{"compound": "Hf2Pt2Se3S5", "system": "sheet, +0.75% biaxial strain in its plane", "method": "r2SCAN+rVV10", "E_vac − E_VBM [eV]": 6.03}
{"compound": "InScSe3", "system": "sheet", "method": "r2SCAN+SOC", "remark": "doubtful", "E_vac − E_VBM [eV]": 6.18}
{"compound": "ZrSn3S8", "system": "sheet", "method": "rSCAN", "E_vac − E_VBM [eV]": 7.03}
{"compound": "SnMgO2", "system": "sheet, +1% biaxial strain in its plane", "method": "DFT-LDA", "remark": "doubtful: it relaxed to a cell whose proportions differ from the given one's by over 8%", "E_vac − E_VBM [eV]": 5.10}
{"compound": "WS2", "system": "sheet", "method": "DFT (PBEsol)", "E_vac − E_VBM [eV]": 5.73}
{"compound": "antimony phosphide", "system": "freestanding sheet, +1.5% biaxial strain in its plane", "method": "DFT (PBE)", "remark": "doubtful", "E_vac − E_VBM [eV]": 4.45}
{"compound": "HfSnS₄ (hafnium tin sulfide)", "system": "freestanding sheet, on the lattice of TiSnS4", "method": "DFT (PBE)", "E_vac − E_VBM [eV]": 6.35}
{"compound": "InGaSSe", "system": "freestanding sheet, +3% biaxial strain in its plane", "method": "r2SCAN+D4", "E_vac − E_VBM [eV]": 6.25}